Calculated properties

Task: estimate the r²SCAN result for a (30-1) slab of Mg2Sn2As3P in C2.
Answer: ionization potential 5.3 eV

Task: estimate the r²SCAN result for the (111) surface of Gd2O3 in Ia-3.
Answer: ionization potential 5.4 eV

Task: estimate the r²SCAN+rVV10 result for a (11-20) slab of AgRhS2 in R3m.
Answer: ionization potential 5.5 eV

Q: What does r²SCAN give for a (0001) slab of Sn2Sb2Se5 in P-3m1?
A: The ionization potential is 5.3 eV.

Task: estimate the r²SCAN result for a (102) slab of CdBeS2 in I-42d.
Answer: ionization potential 6.5 eV

Q: What does r²SCAN give for a (0001) slab of Sr3(AsO4)2 in R-3m?
A: The ionization potential is 4.9 eV.

Q: What does r²SCAN+rVV10 give for the (010) surface of Ag3PS4 in Pmn21?
A: The ionization potential is 5.6 eV.

Q: What does r²SCAN+rVV10 give for a (0001) slab of ilmenite-type ZnTiO3?
A: The ionization potential is 6.6 eV.

Q: What does r²SCAN give for a (110) slab of MgCdSe2 in I-42d?
A: The ionization potential is 6.3 eV.

Q: What does r²SCAN+rVV10 give for a (100) slab of TiSnO4 in I4_1md?
A: The ionization potential is 7.9 eV.

Task: estimate the r²SCAN result for the (2-1-12) surface of SrGeTeO6 in P312.
Answer: ionization potential 6.7 eV

Task: estimate the r²SCAN+rVV10 result for a (111) slab of Mg2Zr5O12 in P-1.
Answer: ionization potential 6.9 eV

Q: What does r²SCAN+rVV10 give for a (210) slab of MgCd4O5 in I-4?
A: The ionization potential is 5.9 eV.

Q: What does r²SCAN give for a (11-20) slab of Bi6SeO12 in R-3?
A: The ionization potential is 5.0 eV.

Task: estimate the r²SCAN result for a (100) slab of Pb2TeO5 in C2/c.
Answer: ionization potential 5.9 eV

Task: estimate the r²SCAN+U result for a (110) slab of NaCrSi2O6 in C2/c.
Answer: ionization potential 6.2 eV

Task: estimate the r²SCAN result for a (10-14) slab of MgCdO2 in R-3m.
Answer: ionization potential 5.1 eV

Task: estimate the r²SCAN result for the (001) surface of Mg2OSe in Pmmn.
Answer: ionization potential 5.5 eV

Q: What does r²SCAN+rVV10 give for a (102) slab of Ba5Sb2O2 in P4/mmm?
A: The ionization potential is 1.9 eV.

Q: What does r²SCAN+D4 give for a (100) slab of NbO2I in Pnma?
A: The ionization potential is 5.9 eV.

Task: estimate the r²SCAN+U result for a (100) slab of α-Mn2SiO4.
Answer: ionization potential 4.5 eV

Task: estimate the r²SCAN result for a (010) slab of Sr2V3O9 in Cc.
Answer: ionization potential 5.0 eV

Task: estimate the r²SCAN+rVV10 result for a (010) slab of Ti2Sn3O10 in Cmm2.
Answer: ionization potential 7.8 eV

Q: What does r²SCAN give for a (001) slab of LiMnTiO4 in P4_322?
A: The ionization potential is 5.2 eV.